First-principles data

ZnVO$_3$ (No. 63), temperature: 300 K by r2SCAN+U -> frequency below which heat is carried (50%) 60 cm-1, frequency below which heat is carried (90%) 355 cm-1
NiMnP$_2$O$_7$ (No. 5), temperature: 300 K by r2SCAN+U -> frequency below which heat is carried (50%) 133 cm-1, frequency below which heat is carried (90%) 391 cm-1
Sr$_6$Fe(CN$_2$)$_2$N$_3$ (No. 18), temperature: 300 K by r²SCAN -> frequency below which heat is carried (50%) 49 cm-1, frequency below which heat is carried (90%) 155 cm-1
Gd$_2$O$_2$Se (No. 164), temperature: 300 K by r²SCAN -> frequency below which heat is carried (50%) 77 cm-1, frequency below which heat is carried (90%) 129 cm-1
Bi$_2$TiO$_5$ (No. 36), temperature: 300 K by r²SCAN -> frequency below which heat is carried (50%) 38 cm-1, frequency below which heat is carried (90%) 502 cm-1
BiCr$_3$(BO$_3$)$_4$ (No. 155), temperature: 300 K by r2SCAN+U -> frequency below which heat is carried (50%) 82 cm-1, frequency below which heat is carried (90%) 252 cm-1
MgCu2SiTe3S (Cm), 300 K by r2SCAN+rVV10 -> frequency below which heat is carried (50%) 30 cm-1, frequency below which heat is carried (90%) 68 cm-1
TlSmTe$_2$ (No. 166), temperature: 300 K by r2SCAN+rVV10 -> frequency below which heat is carried (50%) 28 cm-1, frequency below which heat is carried (90%) 98 cm-1
Li$_4$TiO$_4$ (No. 63), temperature: 600 K by r²SCAN -> frequency below which heat is carried (50%) 98 cm-1, frequency below which heat is carried (90%) 286 cm-1
CoFeTa$_4$O$_{12}$ (No. 65), temperature: 600 K by r2SCAN+U -> frequency below which heat is carried (50%) 74 cm-1, frequency below which heat is carried (90%) 287 cm-1
Gd$_3$(BO$_3$)$_2$F$_3$ (No. 15), temperature: 600 K by r²SCAN -> frequency below which heat is carried (50%) 52 cm-1, frequency below which heat is carried (90%) 356 cm-1
Nd3UO6Cl3 (P63/m), at 600 K by r²SCAN -> frequency below which heat is carried (50%) 47 cm-1, frequency below which heat is carried (90%) 441 cm-1